Formula & Symmetry & System & Functional & Cell spin magnetic moment [Bohr magnetons] & Highest spin moment of any atom [Bohr magnetons] \\
\hline
germanium nitride & I-43d, No. 220 & Al at the Ge position, 1 in 12 & PBE & 1 & 0.033 \\